Calculated properties

- BAsO4 (boron arsenate) (I-4, #82), temperature: 300: Boltzmann equation in PET-MAD, on a structure that the potential relaxed and DFT didn't share of the lattice thermal conductivity that is tunnelling between modes at 300 K by the Boltzmann equation in a learned potential 0.22 %, share of the heat-carrying phonons' scattering that is by four-phonon collisions at 300 K by the Boltzmann equation in a learned potential 11.1 %, free path beyond which half of the heat is carried at 300 K by the Boltzmann equation in a learned potential 70.9 nm, lattice thermal conductivity along a at 300 K by the Boltzmann equation in a learned potential 42.98 W/(m K), lattice thermal conductivity along b at 300 K by the Boltzmann equation in a learned potential 42.98 W/(m K), lattice thermal conductivity along c at 300 K by the Boltzmann equation in a learned potential 33.74 W/(m K)
- HfSn2O6 (P42/mnm, #136), temperature: 300: Boltzmann equation in PET-MAD, on a structure that the potential relaxed and DFT didn't share of the lattice thermal conductivity that is tunnelling between modes at 300 K by the Boltzmann equation in a learned potential 1.48 %, share of the heat-carrying phonons' scattering that is by four-phonon collisions at 300 K by the Boltzmann equation in a learned potential 3.5 %, free path beyond which half of the heat is carried at 300 K by the Boltzmann equation in a learned potential 84.9 nm, lattice thermal conductivity along a at 300 K by the Boltzmann equation in a learned potential 24.68 W/(m K), lattice thermal conductivity along b at 300 K by the Boltzmann equation in a learned potential 24.68 W/(m K), lattice thermal conductivity along c at 300 K by the Boltzmann equation in a learned potential 26.90 W/(m K)
- CuSc2PS2 (R3m, #160), temperature: 300: Boltzmann equation in PET-MAD, on a structure that the potential relaxed and DFT didn't share of the lattice thermal conductivity that is tunnelling between modes at 300 K by the Boltzmann equation in a learned potential 5.35 %, share of the heat-carrying phonons' scattering that is by four-phonon collisions at 300 K by the Boltzmann equation in a learned potential 9.9 %, free path beyond which half of the heat is carried at 300 K by the Boltzmann equation in a learned potential 45.4 nm, lattice thermal conductivity along a at 300 K by the Boltzmann equation in a learned potential 4.11 W/(m K), lattice thermal conductivity along b at 300 K by the Boltzmann equation in a learned potential 4.11 W/(m K), lattice thermal conductivity along c at 300 K by the Boltzmann equation in a learned potential 3.34 W/(m K)
- NaCaAl4Ge3As (P3m1, #156), temperature: 300: Boltzmann equation in PET-MAD, on a structure that the potential relaxed and DFT didn't share of the lattice thermal conductivity that is tunnelling between modes at 300 K by the Boltzmann equation in a learned potential 2.16 %, share of the heat-carrying phonons' scattering that is by four-phonon collisions at 300 K by the Boltzmann equation in a learned potential 9.7 %, free path beyond which half of the heat is carried at 300 K by the Boltzmann equation in a learned potential 24.8 nm, lattice thermal conductivity along a at 300 K by the Boltzmann equation in a learned potential 6.62 W/(m K), lattice thermal conductivity along b at 300 K by the Boltzmann equation in a learned potential 6.62 W/(m K), lattice thermal conductivity along c at 300 K by the Boltzmann equation in a learned potential 1.28 W/(m K)